DFT (r2SCAN) run on amorphous phase of InGaZnO4 (3 K/ps quench), O vacancy (charge +2) (remark: not checked against measurements; a learned potential made the glass; without the cell's charged background, about 0.2 eV higher per unit of positive charge; with the core hole its sign may differ; some sites aren't minima in HSE06; some sites include a lasting rearrangement of the glass) finished: initial-state O 1s binding-energy shift (averaged over the O within 4 Å of the defect, relative to the same atoms without it, mean over 28 sites) = 0.19 eV, initial-state O 1s binding-energy shift (averaged over the O within 4 Å of the defect, relative to the same atoms without it, lowest of 28 sites) = -0.21 eV, initial-state O 1s binding-energy shift (averaged over the O within 4 Å of the defect, relative to the same atoms without it, highest of 28 sites) = 0.42 eV